## alpha-PtO2 [P-3m1], two-dimensional crystal, 3L
HSE06@PBE results
VBM depth below vacuum: 8.03 eV

## CoBr2, two-dimensional crystal
r2SCAN results
E_vac − E_CBM: 5.21 eV

## CoPd2Ni2(110) surface [I4mm], film 5.6 angstroms in thickness
PBEsol results
magnetic moment: 0.83 μB per atom

## θ-CuGa2 [P4/mmm], Li substituting for Cu, 1 in 8
r2SCAN results
remark: doubtful: it includes the strain energy of another functional's geometry
energy of substitution: -0.18 eV

## ordered Hf0.75Zr0.25N [Imm2]
r2SCAN results
electronic density of states near the Fermi level (within about 0.2 eV): 0.225 states/eV per atom

## GaP(110) surface, film 3.9 angstroms in thickness
PBEsol results
E_vac − E_CBM: 3.83 eV
measured: electron affinity 3.45 eV (single crystal, (110) face, cleaved surface, approximate preliminary value, photoemission)

## GaAl4P2Sb3 [R3m]
SevenNet-l3i5 (machine-learned potential) results
C44: 22.70 GPa
Poisson's ratio (Hill): 0.302
Vickers hardness H_V from an empirical formula: 3.801 GPa
polycrystalline longitudinal elastic wave velocity v_l: 4.782 km s⁻¹
polycrystalline transverse sound velocity: 2.548 km s⁻¹
Debye temperature (elastic): 286.4 K

## 2-MnP4(001) surface [P-1], film 9.8 angstroms in thickness
PET-OMat-S (machine-learned potential) results
surface formation energy: 1.61 J/m²